When an O atom (bonded to C, and to Ti of the surface; one of 2 alike) of intact adsorbed CO2 on bare TiN(100) (coverage 0.86 per nm²) is calculated with RPBE ΔSCF on r²SCAN+rVV10 geometries (remark: not checked against measurements), the BE(O 1s) + Φ(adsorbate-free surface) − BE(O 1s, O bonded to C in CO$_2$ gas) is -7.27 eV.

When an O atom (bonded to 2 Al at 1.71 to 1.72 Å with an angle of 137°; 5.1 Å from the defect's centre; 1.5 Å into the amorphous Al2O3 from the interface at the N face (000-1) of Al0.25Ga0.75N) at an O vacancy (charge 0; 1.1 Å into the amorphous Al2O3 from the interface at the N face (000-1) of Al0.25Ga0.75N) in a stack of Al2O3 on Al0.25Ga0.75N(0001) is calculated with PBEsol ΔSCF on HSE06 geometries (remark: atoms' shifts narrowly missed their lab check; one small model of the interface; the glass has partly ordered; atoms move off their sites), the O 1s core-level shift (CLS) referenced to the same atom in the defect-free cell is 0.04 eV, the initial-state part of the defect-induced O 1s BE shift (same atom, with vs. without the defect) is 0.02 eV and the screening part of the defect-induced O 1s core-level shift (same atom, with vs. without the defect) is 0.02 eV.

We ran PBEsol ΔSCF on HSE06 geometries on an O atom (bonded to 2 Si at 1.62 to 1.64 Å with an angle of 141°; 3.0 Å into the amorphous SiO2 from the Si/SiO2 interface at the channel's lower face) in a stack of La-doped HfO2/SiO2 on Si(001) (remark: atoms' shifts narrowly missed their lab check; one small model of the interface) and found that its O 1s photoelectron peak shift in binding energy, zeroed at the mean line within the amorphous SiO$_2$ film on the channel's upper side is -0.06 eV, its initial-state part of ΔE$_B$(O 1s) w.r.t. the mean E$_B$ of interior sites in the amorphous SiO$_2$ atop the channel is 0.06 eV and its O 1s BE shift due to final-state effects, relative to the average line inside the amorphous SiO$_2$ layer on the upper side of the channel is -0.12 eV.

When an O atom (neighbours In at 2.03 Å (which has 5 O), In at 2.07 Å (6 O), In at 2.09 Å (5 O)) in amorphous indium gallium zinc oxide with an atomic ratio of In:Ga:Zn = 3:2:1 (pristine, quenched model 1) is calculated with LAK ΔSCF on r²SCAN geometries (remark: not checked against measurements; a learned potential made the glass), the O 1s core-level shift (CLS) from the mean O binding energy in the pristine film is -0.45 eV.

We ran LAK ΔSCF on r²SCAN geometries on an O atom (neighbours Ga at 1.84 Å (which has 4 O), In at 2.17 Å (6 O), In at 2.22 Å (6 O)) in amorphous In-Ga-Zn oxide (In:Ga:Zn = 2:2:1) (defect-free, quenched sample 3) (remark: not checked against measurements; a learned potential made the glass) and found that its O 1s core-level shift (CLS) from the mean O binding energy in the pristine film is -0.16 eV.

We ran HSE06 ΔSCF on an O atom (bonded to 2 Si at 1.64 to 1.68 Å with an angle of 143°; 5.7 Å from the defect's centre; 0.1 Å into the Si0.75Ge0.25 from the Si0.75Ge0.25/SiO2 interface at the channel's upper face) at interstitial H (charge -1; 1.4 Å into the amorphous SiO2 from the Si0.75Ge0.25/SiO2 interface at the channel's upper face) in a stack of Si$_{0.75}$Ge$_{0.25}$(001) channel strained to Si with HfO$_2$/SiO$_2$ as gate dielectric (remark: atoms' shifts narrowly missed their lab check; one small model of the interface; the alloy is an ordered stand-in) and found that its O 1s core-level shift (CLS) referenced to the same atom in the defect-free cell is -0.39 eV.

We ran HSE06 ΔSCF on r²SCAN geometries on B on Al's site next to O on N's site in wurtzite AlN (P63mc) (charge -1, atom: O with 3 Al at 1.81 to 1.83 Å, part of the defect) (remark: such values missed their lab check) and found that its O 1s binding energy minus that of oxygen substituting for nitrogen in charge state +1 is -2.14 eV.

When an O–Li defect pair ($\mathrm{O_{i}}$–$\mathrm{Li_{i}}$) in Si (charge +1, atom: O with 2 Si at 1.65 Å and 1 Li at 1.87 Å, part of the defect) is calculated with r²SCAN ΔSCF (remark: such values missed their lab check; one k-point can split like atoms by about 0.3 eV), the O 1s binding energy minus that of interstitial oxygen in charge state 0 is 0.83 eV, the O 1s BE shift due to initial-state effects, relative to the O_i defect at q = 0 is 0.84 eV and the final-state component of the O 1s CLS (vs. O_i with q = 0) is -0.01 eV.

When an O atom (neighbours Ga at 2.01 Å (which has 5 O), In at 2.18 Å (6 O), In at 2.18 Å (5 O), In at 2.19 Å (6 O); 3.07 Å from the defect) at an O vacancy (charge +2; the missing O was bonded to 3 In and 1 Ga; nearest metals Ga at 1.9 Å, In at 2.3 Å, In at 2.5 Å, In at 2.5 Å and In at 3.4 Å) in amorphous In-Ga oxide (In:Ga = 3:1) is calculated with r²SCAN ΔSCF (remark: not checked against measurements; a learned potential made the glass; includes a lasting rearrangement of the glass; without the cell's charged background, about 0.2 eV higher per unit of positive charge), the O 1s core-level shift (CLS) from the mean O binding energy in the pristine film is 0.15 eV.

We ran LAK ΔSCF on r²SCAN geometries on an O atom (neighbours Ga at 1.79 Å (which has 4 O), Zn at 2.08 Å (4 O), In at 2.21 Å (6 O), In at 2.28 Å (5 O); 2.61 Å from the defect) at interstitial H (charge -1; as H on metal; nearest metals In at 1.8 Å, Zn at 2.0 Å, Zn at 2.4 Å, Zn at 2.5 Å and In at 3.2 Å) in a-InGaZnO$_4$ at a low density of 5.24 g/cm³ (remark: not checked against measurements; a learned potential made the glass; usually not the lowest form at this charge; without the cell's charged background, about 0.2 eV higher per unit of positive charge) and found that its O 1s core-level shift (CLS) from the mean O binding energy in the pristine film is -0.20 eV.

When an O atom (in CO; bonded to C) of reacted CoCp(CO)2 (split into C5H5Co (on Si and Ti), CO (on Ti) and CO (on Si and Ti)) on bare C54-TiSi2(001) (coverage 0.64 per nm²) is calculated with RPBE ΔSCF on r²SCAN+rVV10 geometries (remark: not checked against measurements; the thin slab distorts; the surface is metastable, as it has a lower form; other products may be lower), the core-level O 1s binding-energy shift (relative to O bonded to C in gaseous CoCp(CO)2, after adding the adsorbate-free surface's work function) is -3.08 eV.

When an O atom (neighbours Ga at 1.83 Å (which has 4 O), Zn at 1.95 Å (4 O), In at 2.21 Å (6 O), Zn at 2.26 Å (4 O); 2.95 Å from the defect) at an O vacancy (charge 0; the missing O was bonded to 1 In, 1 Ga and 1 Zn; nearest metals Ga at 1.6 Å, Zn at 1.8 Å, In at 2.0 Å, Zn at 3.4 Å and Ga at 3.5 Å) in amorphous In-Ga-Zn oxide (In:Ga:Zn = 1:2:1) is calculated with HSE06 ΔSCF on r²SCAN geometries (remark: not checked against measurements; a learned potential made the glass), the O 1s core-level shift (CLS) from the mean O binding energy in the pristine film is -0.05 eV.

When an O atom (bonded to W) of intact adsorbed WOF4 on α-cristobalite SiO2(101) with 4.9 single silanols per nm² (coverage 0.61 per nm²) is calculated with HSE06 ΔSCF on r²SCAN+rVV10 geometries (remark: not checked against measurements), the E$_B$(O 1s) − E$_B$(O 1s, O bonded to W in WOF$_4$ gas) is -1.42 eV.

When an O atom (in HO4Ru; bonded to Ru; one of 2 alike) of reacted RuO4 (turned into HO4Ru (with H from the slab, on Ru)) on Ru(0001), with a full layer of H in fcc hollows (coverage 0.99 per nm²) is calculated with r²SCAN ΔSCF on r²SCAN+rVV10 geometries (remark: not checked against measurements; other products may be lower), the BE(O 1s) + Φ(adsorbate-free surface) − BE(O 1s, O bonded to Ru in RuO$_4$ gas) is -5.05 eV, the initial-state term of ΔE$_B$(O 1s) relative to O attached to Ru in RuO$_4$ gas, after adding the work function Φ of the adsorbate-free surface is -1.34 eV and the final-state component ΔE$_{final}$ of the O 1s shift from O bonded to Ru in RuO$_4$ gas, after addition of the work function of the surface without adsorbate is -3.71 eV.

When an O atom (in CO; bonded to C) of reacted COS (split into CO (on Ru) and S (on Al and Ru)) on clean (110)-oriented RuAl surface (surface coverage 1.00 nm⁻²) is calculated with RPBE ΔSCF on r²SCAN+rVV10 geometries (remark: not checked against measurements; other products may be lower), the BE(O 1s) + Φ(adsorbate-free surface) − BE(O 1s, O bonded to C in COS gas) is -3.99 eV.

We ran LAK ΔSCF on r²SCAN geometries on an O atom (neighbours Ga at 1.82 Å (which has 4 O), Zn at 1.99 Å (4 O), In at 2.09 Å (5 O); 2.85 Å from the defect) at an O vacancy (charge +2; the missing O was bonded to 2 In and 1 Ga; nearest metals In at 2.2 Å, Ga at 2.9 Å, Zn at 3.2 Å, In at 3.4 Å and Ga at 3.8 Å) in amorphous indium gallium zinc oxide with an atomic ratio of In:Ga:Zn = 2:1:1 (remark: not checked against measurements; a learned potential made the glass; without the cell's charged background, about 0.2 eV higher per unit of positive charge) and found that its O 1s core-level shift (CLS) from the mean O binding energy in the pristine film is 0.27 eV.

We ran HSE06 ΔSCF on an O atom (bonded to 1 Ge at 1.72 Å and 1 Al at 1.78 Å with an angle of 164°; 1.4 Å into the amorphous Al2O3 from the interface) in a stack of Ge(001)–Al$_2$O$_3$ interface (remark: atoms' shifts narrowly missed their lab check; one small model of the interface) and found that its oxygen 1s binding energy minus its average over the interior of the amorphous Al$_2$O$_3$ layer is -0.88 eV.

When an O atom (bonded to 4 Hf at 2.15 to 2.40 Å; 4.3 Å into the monoclinic HfO2(010) from the electrode's outer plane) in a stack of TiN(001)/m-HfO$_2$(010)/TiN(001) (+3.7 O/nm²) is calculated with PBEsol ΔSCF on r²SCAN geometries (remark: atoms' shifts narrowly missed their lab check; one small model of the interface; the shift's zero is unsure by a few tenths of an eV), the O 1s CLS vs. mean BE in m-HfO$_2$(010) at 3–5.5 Å from the metal is 0.24 eV, the initial-state component of the O 1s binding-energy shift, referenced to the average peak position in m-HfO$_2$(010) between 3 and 5.5 Å from the metal is 0.31 eV and the final-state relaxation contribution to the O 1s XPS chemical shift from the average peak position 3 to 5.5 Å away from the metal in monoclinic HfO$_2$(010) is -0.07 eV.

We ran r²SCAN ΔSCF on HSE06 geometries on an O atom (bonded to 3 Al at 1.72 to 1.96 Å; 3.1 Å from the defect's centre; 5.2 Å into the amorphous Al2O3 from the interface) at an O vacancy (charge -2; 4.4 Å into the amorphous Al2O3 from the interface) in a stack of non-crystalline Al$_2$O$_3$ layer over a non-crystalline SiO$_2$ underlayer (remark: atoms' shifts narrowly missed their lab check; one small model of the interface; includes a wider rearrangement of the stack) and found that its O 1s core-level shift (CLS) referenced to the same atom in the defect-free cell is 0.04 eV.

We ran RPBE ΔSCF on r²SCAN+rVV10 geometries on an O atom (bonded to 3 W of the surface) of reacted NO (split into N (on W) and O (on W)) on bare W(110) (coverage 0.88 per nm²) (remark: not checked against measurements; other products may be lower) and found that its oxygen 1s core-electron binding energy shift (ΔCEBE) from O bonded to 2 H in gaseous H$_2$O, after addition of the work function of the surface without adsorbate is -4.58 eV.

When an O atom (bonded to 2 Hf at 2.23 to 2.28 Å and 3 Mo at 2.27 to 2.47 Å; 1.6 Å into the monoclinic HfO2(010) from the electrode's outer plane) in a stack of monoclinic HfO2(010) between Mo(110) electrodes with 5.6 more O per nm² is calculated with PBEsol ΔSCF on r²SCAN geometries (remark: atoms' shifts narrowly missed their lab check; one small model of the interface; the shift's zero is unsure by a few tenths of an eV), the O 1s CLS vs. mean BE in m-HfO$_2$(010) at 3–5.5 Å from the metal is -0.17 eV, the initial-state component of the O 1s binding-energy shift, referenced to the average peak position in m-HfO$_2$(010) between 3 and 5.5 Å from the metal is 0.66 eV and the final-state relaxation contribution to the O 1s XPS chemical shift from the average peak position 3 to 5.5 Å away from the metal in monoclinic HfO$_2$(010) is -0.83 eV.

We ran LAK ΔSCF on r²SCAN geometries on an O atom (neighbours Zn at 1.92 Å (which has 4 O), Zn at 1.99 Å (3 O), Zn at 1.99 Å (5 O), Zn at 2.04 Å (4 O); 2.59 Å from the defect) at interstitial H (charge -1; as H on metal; nearest metals Zn at 1.7 Å, Zn at 1.7 Å, Zn at 2.6 Å, Ga at 2.6 Å and Zn at 3.4 Å) in Ga-Zn-O in the amorphous phase (Ga:Zn at. ratio 1:2) (remark: not checked against measurements; a learned potential made the glass; usually not the lowest form at this charge; without the cell's charged background, about 0.2 eV higher per unit of positive charge) and found that its O 1s core-level shift (CLS) from the mean O binding energy in the pristine film is -0.74 eV.

We ran HSE06 ΔSCF on r²SCAN geometries on an O atom (of a hydroxyl; neighbours Zn at 2.04 Å (which has 4 O), Zn at 2.05 Å (4 O), In at 2.24 Å (6 O); H at 0.970 Å; 0.97 Å from the defect) at interstitial H (charge +1; as a hydroxyl; nearest metals Zn at 2.5 Å, Zn at 2.5 Å, In at 2.8 Å, In at 2.9 Å and In at 3.1 Å) in In-Zn-O in the amorphous phase (In:Zn at. ratio 1:1) (remark: a learned potential made the glass; without the cell's charged background, about 0.2 eV higher per unit of positive charge) and found that its O 1s core-level shift (CLS) from the mean O binding energy in the pristine film is 2.16 eV.

We ran RPBE ΔSCF on r²SCAN+rVV10 geometries on an O atom (bonded to H and C, and to Ir of the surface; donating an H bond to O) of intact adsorbed hexafluoroacetylacetone (enol) on bare Ir(111) (coverage 0.98 per nm²) (remark: not checked against measurements) and found that its core-level O 1s binding-energy shift (relative to O bonded to H and C in gaseous Hhfac, after adding the adsorbate-free surface's work function) is -2.70 eV.